According to DFT (r2SCAN), Mg2NiO4 in P4122 has a bulk elastic modulus of 169 GPa.
According to r2SCAN+U, Ge7HgO48V16 in P-1 has a bulk elastic modulus of 164 GPa.
According to r2SCAN+rVV10, BaHfTe2 in P63/mmc has a bulk elastic modulus of 58 GPa.
According to DFT (r2SCAN), Lu15O48RuW8 in P2 has a bulk elastic modulus of 178 GPa.
According to DFT (r2SCAN), CaLi4N6Si2Sr2 in Cm has a bulk elastic modulus of 74 GPa.
According to DFT (r2SCAN), IrPr3Te2 in C2/m has a bulk elastic modulus of 62 GPa.
At the DFT (PBEsol) level, HfGe4O10 in C2/m shows a bulk elastic modulus of 161 GPa.
According to DFT (r2SCAN), FeNi24Ga7 in Pm-3m has a bulk elastic modulus of 204 GPa.
According to r2SCAN+rVV10, Cs2TeSe4 in C2/m has a bulk elastic modulus of 19 GPa.
At the DFT (r2SCAN) level, Ti3CuSi3 in Cmcm shows a bulk elastic modulus of 157 GPa.
At the DFT (r2SCAN) level, GaHfN2 in P3m1 shows a bulk elastic modulus of 185 GPa.
At the DFT (r2SCAN) level, BeHgTe4Zn2 in I-42m shows a bulk elastic modulus of 49 GPa.